First-principles data

ZnCdAs₂O₇ in P1; hybrid DFT (HSE06) (remark: doubtful: it includes the strain energy of another functional's geometry); excess enthalpy over a mechanical mixture of P1̄ Zn₂As₂O₇ and P1̄ Cd₂As₂O₇: 0.537 meV/atom